{"compound": "Ca2Ir2O7", "space_group": "Fd-3m", "method": "r2SCAN meta-GGA", "magnetic moment per atom [Bohr magnetons per atom]": 0.08}
{"compound": "Mo4BaSb2O16", "space_group": "C2/c, #15", "method": "r²SCAN+rVV10", "magnetic moment per atom [Bohr magnetons per atom]": 0.00}
{"compound": "body-centered tetragonal NbO2", "space_group": "I41/a, #88", "method": "r2SCAN meta-GGA", "magnetic moment per atom [Bohr magnetons per atom]": 0.00}
{"compound": "YBO3", "space_group": "Cmcm", "method": "r2SCAN meta-GGA", "magnetic moment per atom [Bohr magnetons per atom]": 0.00}
{"compound": "Ca2NiGe2", "space_group": "C2/m", "method": "r2SCAN meta-GGA", "magnetic moment per atom [Bohr magnetons per atom]": 0.00}
{"compound": "BaSnS3", "space_group": "Pnma", "method": "HSE06 hybrid DFT", "magnetic moment per atom [Bohr magnetons per atom]": 0.00}
{"compound": "Ca2BaSb2", "space_group": "P-3m1, #164", "method": "r²SCAN+rVV10", "magnetic moment per atom [Bohr magnetons per atom]": 0.00}
{"compound": "GaPdLi2", "space_group": "F-43m, #216", "method": "r²SCAN+rVV10", "magnetic moment per atom [Bohr magnetons per atom]": 0.00}